Computed values

According to DD-r2SCAN, Y_Si in 4H-silicon carbide (on the quasi-cubic site of Si, net spin 1 μB at charge 0 and 0 μB at charge -1) (remark: such barriers missed their lab check, and real ones can be far lower) has a Marcus barrier for electron capture in charge state 0 of 2.28 eV and a hole capture barrier from Marcus theory (initial charge state -1) of 0.13 eV.

According to optB88-vdW//rev-vdW-DF2, the NH3* + I* → NH2* + HI* step on the (0001) surface of Ti5Si3 with mixed Si/Ti termination (remark: not checked against measurements; the program warned about an electronic state) has a ΔEr (each adsorbed species calculated separately) of 1.81 eV.

At the PBEsol ΔSCF on r2SCAN+rVV10 geometries level, a C atom (bonded to H and 2 C; one of 3 alike) of intact adsorbed pyridine on amorphous Si3N4 with 4.3 NH2 and 4.3 NH per nm² (coverage 0.86 per nm²) (remark: not checked against measurements; one small patch, and a learned potential made the glass; the surface is metastable, as it has a lower form; less sure, as electrons probably drifted into a level that the hole pulls down) shows a core-level C 1s binding-energy shift relative to C bonded to H and 2 C in gaseous pyridine, a mean over 3 such atoms of -1.15 eV.

At the HSE06 level, As_Ga-Te_As in GaAs (gallium arsenide) (in its lowest form at each charge) (remark: one charge would lose its carrier to a band) shows a (+/0) defect level above the top of the valence band of 1.31 eV, a pressure coefficient of ε(+1/0) − EV of 16 meV/GPa and a pressure coefficient of EC − ε(+1/0) of 101 meV/GPa.